Computed values

SCAN+rVV10 gives the (010) surface of CdSiN2 (Pna21) (13.3 Å film) an electron affinity χ of 3.99 eV. LDA+SOC predicts that a 2D sheet of WTe2 (tungsten ditelluride) (#187) (3 ML) (remark: doubtful) has an electron affinity χ of 4.07 eV. r²SCAN predicts that a (001)-oriented slab of TiO2 (titanium dioxide) (~7 Å thick) has an electron affinity χ of 4.05 eV. MS2 gives a (100) slab of Cd4HgS5 (#44) (film 8.3 angstroms in thickness) an electron affinity χ of 4.31 eV. HISS+SOC gives a neutral missing Se atom in a sheet of SiSbSe3 (periodic cell with 30 atoms) an electron affinity χ of 4.45 eV. LDA gives a (001) slab of Ga2Al3N5 (#139) (film 10.3 angstroms in thickness) an electron affinity χ of 2.51 eV. GGA-PBEsol gives a (100) slab of MgAg2TiSe4 (#82) (film 14.8 angstroms in thickness) an electron affinity χ of 5.19 eV. HSE predicts that a (100) slab of FrK2CrO4 (#121) (film 12.7 angstroms in thickness) has an electron affinity χ of 2.22 eV. HSE predicts that a (110) slab of Pb2CdSnTe4 (#99) (film 6.3 angstroms in thickness) has an electron affinity χ of 3.85 eV. HISS predicts that a (110) slab of Pb4SnS5 (#87) (film 6.6 angstroms in thickness) has an electron affinity χ of 3.00 eV. GGA-PBEsol predicts that a (100) slab of PtSnSe (#29) (film 6.3 angstroms in thickness) has an electron affinity χ of 4.36 eV. HSE gives a (100) slab of CuZrF6 (copper(II) hexafluorozirconate) (#12) (film 8.6 angstroms in thickness) an electron affinity χ of 6.43 eV. r2SCAN+D3(BJ) predicts that a neutral missing Se atom (next to 3 Ga) in a sheet of InGa3Se3S (periodic cell with 48 atoms) (remark: doubtful) has an electron affinity χ of 4.44 eV. rev-vdW-DF2 predicts that a sheet of GeBiSbTe4 (C2/m) (1 layer) has an electron affinity χ of 4.34 eV. LDA gives the (010) surface of AgHg2InS4 (Cm) (8.2 Å film) an electron affinity χ of 4.46 eV. GGA-PBEsol gives a (100) slab of Zn3SSeTe (#44) (film 10.1 angstroms in thickness) an electron affinity χ of 3.78 eV.